Simulation summary

The band of the bend of OH bonded to Si (mixed with the Si-O stretch of OH bonded to Si; the lower in wavenumber of 2 such; one mode per cell) at the reacting site after the step O-H* + HfCl4 → O-HfCl3* + HCl on (0001) face of beta-Si3N4 carrying 6.0 OH sites and 6.0 NH sites per nm² (computational cell 1.5 nm² in area) was studied in PBEsol (remark: not checked against measurements; the product may have lower forms; rough, from few k-points), where its in-plane IR intensity per cell (x + y) equals 580 km/mol.
the reaction AlH(CH3)2F* → AlH(CH3)F* + CH3* on Al/Ru-terminated RuAl(110) was studied in optB88-vdW//rev-vdW-DF2 (remark: the same calculation in rev-vdW-DF2 missed its lab check), where its Ea from the adsorbed reactant equals 0.21 eV.
interphase-boundary diffusion of Pd along coincidence-matched Rh(111)/O-terminated α-quartz SiO2(0001) (13:4 coincidence cell, rotation angle 13.9°, SiO2 strained by -1.5% and -1.5%) was studied in RPBE (remark: the same calculation in r2SCAN missed its lab check; an idealized interface), where its energy of substitutional Pd above the most favourable Pd configuration there equals 0.00 eV, its relative energy of the substitutional Pd–vacancy pair on Rh sites, referenced to the most stable Pd state there equals 0.11 eV and its ΔE_int for Pd (interstitial or interstitialcy, relative to the most stable Pd state there) equals 1.15 eV.
An ordered monolayer of the phosphonic acid C12H27O3P (R-PO(OH)2 → RPO3H* + ½ H2, R = dodecyl) on bare Nb(110) surface (3.72 × 10¹⁴ molecules/cm², 2 per cell) was studied in rev-vdW-DF2 (remark: this kind of calculation missed its lab check; such tilts were far too large), where its average angle between the molecular tails and the surface normal equals 49 degrees.
A Ga atom (bonded to 4 O; 2.53 Å from the defect) at an O vacancy with one H 2.1 Å away (charge -1; as H on metal; the missing O was bonded to 2 Ga and 1 Zn; the metals nearest to the vacant site are Ga at 1.4 Å, Ga at 1.4 Å, Zn at 1.9 Å, Ga at 3.8 Å and In at 3.8 Å) in InGaZnO4 (amorphous, low density, 5.24 g/cm³) was studied in LAK on r²SCAN geometries (remark: such values missed their lab check; a learned potential made the glass; metals trap two of the electrons, and in HSE06 such forms are almost never as stable as charge +1), where its ⁷¹Ga quadrupolar coupling constant C_Q equals -15.6 MHz.
Within HSE06 ΔSCF on r²SCAN geometries, Lu on Hf's site next to W on Hf's site in monoclinic HfO2 (space group P21/c) (charge +1, atom: Lu with 7 O at 2.13 to 2.35 Å, part of the defect) (remark: such values missed their lab check, which had only other elements) is found to have a Lu 4d core-level binding energy shift relative to substitutional Lu on the Hf site in charge state -1 of 0.61 eV.
the surface reaction TiBr4(ads) → TiBr3(ads) + Br(ads) on C49-TiSi2(021) with Si termination (lattice parameters a < c < b) was studied in harmonic transition-state theory on rev-vdW-DF2 (remark: this method missed its lab check on barriers; an adsorbed state has a lower form, perhaps behind a barrier; DFT didn't follow the whole path), where its log10 k_fwd (s⁻¹) at 200 °C equals 11.7, its log10 k_fwd (s⁻¹) at 300 °C equals 11.8 and its log10 k_fwd (s⁻¹) at 400 °C equals 11.9.
Within r2SCAN, a Zn atom (bonded to 5 O; 3.43 Å from the defect) at interstitial H (charge -1; as a hydroxyl; nearest metals Zn at 2.4 Å, Zn at 2.6 Å, Zn at 2.7 Å, Zn at 2.9 Å and Zn at 3.0 Å) in amorphous In-Zn oxide (In:Zn = 1:5) (remark: such values missed their lab check; a learned potential made the glass; it may ionize in a larger cell; metals trap two of the electrons, and in HSE06 such forms are almost never as stable as charge +1) is found to have a ⁶⁷Zn NMR quadrupolar coupling parameter C_Q of 10.8 MHz and a quadrupolar asymmetry of 0.85.
Within HSE06 on r²SCAN geometries, an O atom (neighbours Ga at 1.84 Å (which has 4 O), In at 2.10 Å (6 O), In at 2.16 Å (5 O); 2.51 Å from the defect) at interstitial H (charge -1; as H on metal; nearest metals In at 1.8 Å, In at 1.9 Å, Ga at 2.6 Å, Ga at 3.0 Å and Ga at 3.1 Å) in amorphous indium gallium oxide with an atomic In:Ga ratio of 1:2 (remark: such values missed their lab check; a learned potential made the glass; usually not the lowest form at this charge; includes a lasting rearrangement of the glass) is found to have a ¹⁷O NMR quadrupolar coupling parameter C_Q of 5.33 MHz and a quadrupolar asymmetry of 0.45.
N-site S complexed with the Al vacancy in aluminum nitride (lowest-energy configuration for each charge state) was studied in HSE06 (remark: not checked against measurements), where its Ω_rel for q = -2 with EF at the valence-band maximum equals 11.9 Å3, its trace of the relaxation volume tensor for q = -2, EF at the CBM equals -2.1 Å3, its change in formation energy per unit tensile biaxial strain in the (001) plane for charge state -2 with the Fermi level at the valence band maximum equals -481 meV/%, its lowest slope of formation energy vs. tensile strain among defect orientations, uniaxial stress along [100], charge -2, Fermi level at the valence band maximum equals -185 meV/% and its max. dE_f/dε over orientations (uniaxial stress ∥ [100], tensile ε > 0, q = -2, EF = E_VBM) equals -164 meV/%.
Within r2SCAN, a Zn atom (neighbours O at 1.93, 1.94 and 2.05 Å; H at 1.86 Å; nearest metal Zn at 2.91 Å; 1.86 Å from the defect) at an O vacancy holding one H (charge +1; as H on metal; the missing O was bonded to 2 In and 2 Zn; nearest metals In at 1.9 Å, Zn at 2.0 Å, Zn at 2.2 Å, In at 3.0 Å and Ga at 3.0 Å) in amorphous In-Ga-Zn-O (In:Ga:Zn = 1:1:4) (remark: such values missed their lab check; a learned potential made the glass) is found to have a ⁶⁷Zn NMR quadrupolar coupling parameter C_Q of 30.7 MHz and a quadrupolar asymmetry of 0.28.
solution-phase oxidation of the Ge-Ge linkage of GeH2(OH)-GeH3 (a molecular cluster representing germanium) by H2O2 together with HF in water (microsolvated by 3 additional waters, 1 M etchant with its components preassociated, oxidation via a stepwise route) was studied in PBE0-D3(BJ)/SMD//B3LYP-D4 (remark: this method missed its lab check; no saddle was found, so a constrained structure stands in for it), where its ΔG at 25 °C from the separated reactants to the first transition state (Ge–O bond formation with hydrogen transfer) equals 58.9 kJ mol⁻¹.
a free-standing (001) film of 6 cation layers cut from monoclinic (P21/c) ZrO2 (2×1 cell, bare, doped with 1 Ce for Zr per 54 Å² cell, dopants in the outermost cation layer) was studied in LDA on r²SCAN+rVV10 geometries (remark: the same calculation in r2SCAN+rVV10 missed its lab check), where its Ce segregation energy relative to the film centre, negative when favourable equals -0.759 eV per Ce.
Within ωB97M-V/SMD//B3LYP-D4 with 12 explicit outer waters, Hf(C10H14N2O8)(H2O)2²⁺ (aq) (square antiprismatic, singlet, ligand bound by 2 amine N and 4 carboxyl O, protonated at carboxyl O ×2; ligand, in any protonation state: ethylenediaminetetraacetate) is found to have a total IAO charge on the outer water molecules of 0.58 e.
an extra C atom in amorphous TiN (mean over cells, without zero-point energy) was studied in PBEsol on rescaled r²SCAN geometries (remark: not checked against measurements; leaves out a cell with no converged saddle; for H in metallic glasses such barriers are mostly above the measured ones; a learned potential made the glass), where its activation energy of permeation per atom, from diamond equals 3.34 eV.
An ordered monolayer of the phosphonic acid C11H26NO3P (R-PO(OH)2 → RPO3H* + ½ H2, R = 11-aminoundecyl) on bare Ta(110) (3.72 molecules per nm², 2 per cell) was studied in optB88-vdW on rev-vdW-DF2 geometries (remark: this kind of calculation missed its lab check; such changes were mostly too negative; noisy by about 0.05 eV; its size may be too small, as electrons may leak into the layer), where its work function shift relative to the uncoated surface equals -3.20 eV.